{"compound": "BaMgGe", "space_group": "P4/nmm", "system": "(100) surface, 11.6 Å film", "method": "PBE", "vacuum work function [eV]": 2.92}
{"compound": "ordered Ga0.2Al0.8Sb", "space_group": "Cm", "system": "neutral Sb-site vacancy (V_Sb) (next to 3 Al and 1 Ga), 50-atom supercell, elemental reference states", "method": "r2SCAN+D3(BJ)", "remark": "doubtful: it includes the strain energy of another functional's geometry", "E_form [eV]": 4.07}
{"compound": "PtAu5", "space_group": "C2/m", "system": "(100) surface, 21.2 Å film", "method": "PBE", "E_surf [J/m^2]": 0.78}
{"compound": "Sn3S2Se4", "space_group": "P3m1", "system": "Hf substituting for Sn (site 3 of 3), 1 in 12", "method": "PBE+D3(BJ)", "lattice constant a [angstrom]": 3.770, "lattice parameter c [angstrom]": 17.97, "mean distance between the dopant and its 6 nearest neighbours [angstrom]": 2.684, "relative change in volume per atom [%]": -0.337}
{"compound": "FeB-type hafnium monosilicide", "space_group": "Pnma", "system": "neutral Si self-interstitial (Si_i), 32-atom host supercell, Hf-rich regime", "method": "r2SCAN", "E_form [eV]": 6.47}
{"compound": "CdZn5S6", "space_group": "P3m1", "system": "neutral Zn vacancy (site 3 of 5), 36-atom cell", "method": "PBE+D3", "remark": "doubtful", "net magnetic moment of the simulation cell (spin only) [Bohr magnetons]": 0.000}
{"compound": "SnGeCr2Te6", "system": "atomically thin sheet", "method": "PBE+U", "net magnetization [Bohr magnetons per atom]": 0.60}
{"compound": "ordered Hg0.5Zn0.5S", "space_group": "P3m1", "method": "GLLB-SC", "computed energy band gap [eV]": 1.35}